DFT results

formula, symmetry, functional, result
orthorhombic Cs4S11Ta2, "Pca21, No. 29", hybrid DFT (HSE06), computed least direct gap 2.65 eV; computed band gap with spin-orbit coupling 2.63 eV; computed least direct gap with spin-orbit coupling 2.63 eV
triclinic C5H6N2O2S, "P-1, No. 2", r2SCAN+rVV10, nearest neighbours (H–N) 1.02 Å; nearest neighbours (C–H) 1.08 Å; nearest neighbours (C–N) 1.33 Å; nearest neighbours (C–C) 1.39 Å; nearest neighbours (O–S) 1.44 Å
tetragonal CaSbZr, "I4/mmm, No. 139", r2SCAN+rVV10, formation energy -0.9 eV/atom
cubic Co2PtS4, "Fd-3m, No. 227", DFT (r2SCAN), mean Bader charge (Co) 0.74 e; mean Bader charge (Pt) 0.21 e; mean Bader charge (S) -0.43 e
Mg3(SO4)2(OH)2, P43212, DFT (r2SCAN), mean Bader basin volume (Mg) 4.7 Å³; mean Bader basin volume (H) 2.4 Å³; mean Bader basin volume (S) 3.4 Å³; mean Bader basin volume (O) 15.4 Å³
tetragonal As3GeNi4Sr2, "P-4m2, No. 115", DFT (r2SCAN), width of hyperbolic range 0.00 eV; mean interband ε2 from 800 to 2500 nm 27
monoclinic KPbSe2Tl, "C2/m, No. 12", hybrid DFT (HSE06), computed band gap 1.3 eV
cubic OZn2Zr3, "P4132, No. 213", DFT (r2SCAN), log moment slope with log volume 5.70; hydrostatic bulk modulus 134 GPa
RaSr3Pd2O4F4, P4mm, DFT (r2SCAN), nearest neighbours (Pd–O) 2.04 Å; nearest neighbours (Sr–F) 2.48 Å; nearest neighbours (Ra–F) 2.69 Å
monoclinic As2BiLiO7, "C2, No. 5", DFT (r2SCAN), hole mass (at 20° from [101]) 0.97 m_e; hole mass (along b) 1.2 m_e; hole mass (along [10−1]) 5.2 m_e
rhombohedral CoH6Nd, "R-3m, No. 166", DFT (r2SCAN), electron density of states mass 2.2 m_e; effective density of conduction states at 300 K 8.1e+19 per cm³; distance to the next conduction band 2.61 eV; hole mass 7.8 m_e; hole density of states mass 27 m_e; effective density of valence states at 300 K 3.4e+21 per cm³
C8H16CuIN2, C2221, hybrid DFT (HSE06), computed least direct gap 4.32 eV; computed band gap with spin-orbit coupling 4.27 eV; computed least direct gap with spin-orbit coupling 4.29 eV
monoclinic Bi25MnO40, "C2, No. 5", r2SCAN+U, computed band gap with spin-orbit coupling 2.07 eV
tetragonal AlAu2Nb, "P4/mmm, No. 123", DFT (r2SCAN), quadrupole coupling size (Al) 1.09 MHz; highest NQR line (Al) 0.326 MHz
monoclinic Ga3IrMg, "P21/m, No. 11", DFT (r2SCAN), states at Fermi level with spin-orbit coupling 0.27 per eV per atom
cubic CGeSc3, "Pm-3m, No. 221", DFT (r2SCAN), wavelength (dip in reflectance) 410 nm; reflectance (dip in reflectance) 39 %
Au3Zn2Al2, C2/m, DFT (r2SCAN), volume 17 Å³/atom
Ru2TaSn, I4/mmm, DFT (r2SCAN), shear modulus 107 GPa; Young's modulus 280 GPa; Poisson ratio 0.31; density 13 g/cm³; hydrostatic bulk modulus 245 GPa; universal anisotropy index 0.25
tetragonal Co4Pt3, "I4/mmm, No. 139", DFT (r2SCAN), states at the Fermi level per eV per atom of its element (Co 3d) 0.84; states at the Fermi level per eV per atom of its element (Pt 5d) 0.46
cubic CoCuSc2, "Fm-3m, No. 225", DFT (r2SCAN), interband ε2 (0.5 eV) 73; interband ε2 (0.75 eV) 44; interband ε2 (1 eV) 26; interband ε2 (1.25 eV) 20; interband ε2 (1.5 eV) 17; interband ε2 (2 eV) 18
Sc5ZrAl2, Pbam, DFT (r2SCAN), nearest neighbours (Sc–Al) 3.08 Å; nearest neighbours (Sc–Zr) 3.08 Å; nearest neighbours (Sc–Sc) 3.11 Å
orthorhombic vanadium pentafluoride, "P212121, No. 19", r2SCAN+rVV10, elastic constant (C44) 9.2 GPa; elastic constant (C55) 10.6 GPa; elastic constant (C66) 11.5 GPa
tetragonal Cd2F7Na2Rb, "I4/mmm, No. 139", DFT (r2SCAN), field gradient Vzz (Rb) -1.47 ×10²¹ V/m²; field gradient's asymmetry (Rb) 0.00; quadrupole coupling size (Rb) 4.74 MHz; highest NQR line (Rb) 2.37 MHz; field gradient Vzz (Na) 0.75 ×10²¹ V/m²; field gradient's asymmetry (Na) 0.00
triclinic Br10CoSc6, "P-1, No. 2", r2SCAN+rVV10, bulk over shear modulus 1.44; longitudinal sound speed 3.64 km/s; transverse sound speed 2.19 km/s; mean sound speed 2.42 km/s; Debye temperature 243 K; minimum lattice thermal conductivity 0.51 W/(m K)